Computed values

the dissociation of SiI2OC(CH3)(CHC(CH3)(O))* into acac* and SiI2* on Ru/Si-terminated RuSi(110) (CsCl structure) (acac: acetylacetonate) was studied in RPBE//rev-vdW-DF2, where its activation barrier relative to the adsorbed reactant equals 1.20 eV.
AlMe2Cl adsorbed on bare zinc-blende ZnS(110) (coverage 0.82 per nm², intact) was studied in HSE06-D3//r²SCAN+rVV10 (remark: the same calculation in r2SCAN+rVV10 missed its lab check), where its adsorption energy referenced to half a gas-phase [AlMe2Cl]2 molecule equals -1.05 eV.
The O atom (of those within 4 Å) whose 1s level changes most at an O vacancy (charge +2) in melt-quenched amorphous InGaZnO4 (quench rate 270 K/ps) was studied in r²SCAN ΔSCF (remark: not checked against measurements; a learned potential made the glass; some sites aren't minima in HSE06; some sites include a lasting rearrangement of the glass), where its 1σ scatter in ΔE_B(O 1s) over 32 sites equals 0.56 eV.
Within GGA-PBEsol, the rutile phase of TiO2 ((100) film strained 50% of the way to the lattice of WO2, space group C2, the ideal rutile cell's axes) (remark: the same calculation in PBEsol on the r2SCAN+rVV10 structure missed its lab check) is found to have an electronic contribution to the permittivity along a of 6.86, an ε_∞ along b of 7.10 and a clamped-ion dielectric constant in the c direction of 8.72.
Within DD-PBE0 on HSE06 geometries, F_O-V_O in baddeleyite (zirconium oxide) (charge 0, spin 1/2, on the O site with 4 Zr at a mean 2.21 Å and the O site with 3 Zr at a mean 2.09 Å, about C1 symmetry, nucleus: Zr with 5 O at 2.11 to 2.23 Å and 1 F at 2.23 Å, with the most spin) (remark: hardly checked against measurements for such a metal; much of the isotropic part may be the PAW potential's error; the isotropic part is numerically unsure by about 3 MHz; the orbital term is left out, and may be large; the isotropic part lacks core polarization) is found to have an isotropic hyperfine parameter a for zirconium-91 of 51.7 MHz.
Within ωB97M-V//r²SCAN+rVV10, the etch step (*Si)2(*SiH)SiH + CF2(g) → (*Si)(*SiH)SiH-CF2-*Si (CF2 inserting into the Si-Si back bond) on Si(100)-(2×1) surface with every surface dimer terminated by one H per atom (1.18 nm² cell) (remark: r2SCAN+rVV10 missed its lab check on barriers) is found to have a reaction barrier with respect to the adsorbed reactant of 0.69 eV, a transition-state energy relative to the separated reactants of 0.47 eV, a transition-state energy relative to the final state, E_TS − E_FS of 2.16 eV and an overall activation barrier (maximum energy increase from any state to a subsequent one) of 0.69 eV.
Within rev-vdW-DF2, a 3-atom Al cluster on graphene (unreacted with the surface) (remark: the same calculation in r2SCAN+rVV10 missed its lab check) is found to have an energy of the heaped or upright form less the flat-lying form of -0.05 eV.
An O atom (bonded to 1 In and 3 Zn; to 1 In and 4 Zn without the defect; 3.29 Å from the defect) at an O vacancy holding two H (charge 0; as two H on metals; the missing O was bonded to 1 In and 3 Zn; nearest metals Zn at 1.9 Å, Zn at 2.1 Å, Zn at 2.2 Å, In at 2.3 Å and Zn at 3.0 Å) in a-In-Zn-O (cation ratio In:Zn = 1:3) was studied in LAK on r²SCAN geometries (remark: such values missed their lab check; a learned potential made the glass), where its C_Q(¹⁷O) equals 2.01 MHz.
Bis(cyclopentadienyl)dimethylhafnium adsorbed on a full inhibitor layer of aniline (bound by aniline → C6H6N* + ½ H2; 2.0 per nm²), less one molecule per cell, on clean W(110) (1.48 nm² cell) was studied in transition-state theory on optB88-vdW//r²SCAN+rVV10 (remark: not checked against measurements; with estimated vibrations), where its Arrhenius activation energy of molecular desorption at 250 °C equals 1.58 eV, its log10 of the molecular desorption rate constant in s⁻¹ at 150 °C equals 1.5, its log10 of the molecular desorption rate constant in s⁻¹ at 250 °C equals 5.1 and its log10 of the molecular desorption rate constant in s⁻¹ at 350 °C equals 7.5.
Within PBEsol ΔSCF on HSE06 geometries, a Zr atom (bonded to 6 O at 1.97 to 2.14 Å; 1.1 Å into the amorphous ZrO2 from the interface) in a stack of a-ZrO2/a-Al2O3 stack (remark: atoms' shifts narrowly missed their lab check; one small model of the interface) is found to have an E_B − ⟨E_B⟩ for Zr 3d (average taken inside the amorphous ZrO2) of -0.11 eV, an initial-state Zr 3d core-level shift with respect to the average line position inside the a-ZrO2 of -0.32 eV and a final-state screening component of the Zr 3d XPS shift from the mean line in the bulk-like region of the amorphous ZrO2 of 0.21 eV.
An O atom (bonded to 2 In and 1 Ga at 1.82 to 2.29 Å) in amorphous In-Ga-Zn oxide (In:Ga:Zn = 2:2:1) (defect-free, quenched sample 7) was studied in HSE06 on r²SCAN geometries (remark: such values missed their lab check; a learned potential made the glass), where its C_Q(¹⁷O) equals -4.13 MHz.
Within RPBE + a wind-force scattering model, the jump of one matrix aluminum atom into an adjacent vacant aluminum site in Al3Zr (zirconium trialuminide) (space group I4/mmm, No. 139) (2.83 Å jump with fractional vector -0.5, -0.5, 0, from the 4d Al site to an equivalent one, D023 structure) (remark: the same calculation in r2SCAN missed its lab check; its sign is often wrong in transition metals) is found to have an electron-wind coefficient K = Z*_wind ρ for current along the jump (negative for a push along the electron flow) of -51 μΩ·cm.